According to HSE, a neutral hafnium-site vacancy (13-fold site) in Hf<sub>5</sub>Bi<sub>4</sub> (I4/m) (Bi-rich case, periodic cell with 27 atoms) (remark: doubtful: it includes the strain energy of another functional's geometry) has a defect formation enthalpy ΔH<sub>f</sub> of 1.09 eV. At the HSE level, a phosphorus-for-silicon substitution (site 1 of 9) in ordered Sn<sub>0.0625</sub>Ge<sub>0.375</sub>Si<sub>0.5625</sub> (Pm) (1 of 18 replaced) (remark: doubtful: it includes the strain energy of another functional's geometry) shows a ΔE<sub>sub</sub> of 0.51 eV.